Computed values

Q: What does r2SCAN give for Sc₂Ge₃O₉ [P6₃/mcm, hexagonal]?
A: The shear modulus μ is 36 GPa and the Young's modulus of elasticity is 100 GPa.

Q: What does r2SCAN+D4 give for Ta₂HfTe₆ [P3̄1m, trigonal]?
A: The shear modulus μ is 21 GPa and the Young's modulus of elasticity is 50 GPa.